DFT results

With GGA-PBE, we obtain for a (110) slab of platinum palladium silicide (PtPdSi) in F4̄3m, No. 216 (slab thickness = 8.1 Å) a workfunction of 4.98 eV.
Calculations on a film with its surfaces parallel to the (111) planes of Zr₃Al intermetallic (~8 Å thick) with GGA-PBE yield a workfunction of 4.01 eV.
With GGA-PBEsol, we obtain for the beta-niobium subnitride(101̄0) surface (slab thickness = 18.2 Å) a workfunction of 3.88 eV.
With GGA-PBE, we obtain for a (112̄0) slab of tantalum niobium carbide (TaNbC₂) in P6̄m2, No. 187 (slab thickness = 7.4 Å) a workfunction of 4.10 eV.
With r²SCAN, we obtain for the orthorhombic iron ditelluride(110) surface (slab thickness = 11.9 Å) (remark: doubtful) a workfunction of 4.96 eV.
Calculations on a film with its surfaces parallel to the (110) planes of NaBi intermetallic (approx. thickness: 7 Å, orientation: {100} (parent cubic basis), substitution: Pb for outermost Na) with GGA-PBE yield a workfunction of 3.93 eV.
With r²SCAN, we obtain for a film with its surfaces parallel to the (112̄0) planes of zirconium boride (~8 Å thick) a workfunction of 3.99 eV.
With GGA-PBEsol, we obtain for the orthorhombic molybdenum digermanide(001) surface (slab thickness = 8.5 Å) a workfunction of 4.04 eV.
Calculations on the (100) surface of MnGaSn in P4/nmm (6.1 Å film) with LDA yield a workfunction of 4.77 eV.
With r²SCAN, we obtain for a (101̄0) slab of WAl₅ intermetallic in P6₃22, No. 182 (slab thickness = 4.3 Å) a workfunction of 4.58 eV.
With LDA, we obtain for As on the Se site in a sheet of SiSSe (1 in every 12 substituted) (remark: doubtful) a workfunction of 5.77 eV.
Experimentally, Co (fcc, Fm-3m) has a work function of 5 eV. Calculations on the cobalt metal(110) surface in Fm3̄m, No. 225 (slab thickness = 5.0 Å) with GGA-PBE yield a workfunction of 4.42 eV.
Calculations on the NiPtGeSi(110) surface in P4mm, No. 99 (slab thickness = 9.4 Å) with optB88-vdW yield a workfunction of 4.94 eV.
With RPBE, we obtain for a film with its surfaces parallel to the (0001) planes of tungsten silicide (thickness ~9 Å, Cu replacing the outermost Si atoms) a workfunction of 4.70 eV.
With GGA-PBE, we obtain for a (001) slab of hafnium zirconium nitride (HfZrN₂) in I4₁/amd, No. 141 (slab thickness = 9.0 Å) a workfunction of 2.16 eV.
With LDA, we obtain for the (11-20) surface of CdSnAs2 in R-3m (8.0 Å film) a workfunction of 4.79 eV.